First-principles data

gaseous W(C9H12)(CO)3 (C9H12 has SMILES [CH2-]CCC[c-]1cccc1), from the crystal with space group P21/c, 4 formula units per primitive cell / rev-vdW-DF2 / permanent dipole moment 5.36 D / mean distance between bonded tungsten and carbon atoms 2.234 angstrom
Si(100)-(2×1):H, one H per surface dimer atom, reaction Si-H* + RuCp2 → Si-Ru(C5H5)* + CpH (ligand exchange on a hydrogen-ended surface), lateral cell area of 1.18 nm² / r²SCAN+rVV10 (remark: not checked against measurements) / pre-reaction adsorption energy, negative when bound -0.56 eV / reaction energy after desorption of the gaseous product, relative to the separated reactants 1.32 eV
wurtzite ZnO with Ga replacing Zn at the 180° domain wall on (11-20), armchair inversion domain boundary, defect charge state +1, one defect per 116 Å² of wall area, wall kept planar as it moves / HSE06 on r²SCAN+rVV10 geometries (remark: not checked against measurements; uncorrected for its images' field, which can attract the wall) / activation energy for the domain wall to step through the defect (easier direction) 1.026 eV / activation energy for the domain wall to step through the defect (harder direction) 1.026 eV / overall energy barrier for the domain wall to pass the defect, easier direction 1.041 eV / overall migration barrier of the domain wall past the defect in the harder direction 1.042 eV
gas-phase reaction SiCl4(CO) → SiCl4 + CO / ωB97M(2)//PBE0-D3(BJ) (remark: not checked against measurements; a ligand is only loosely held) / bond dissociation enthalpy, ΔH_298 1.0 kJ/mol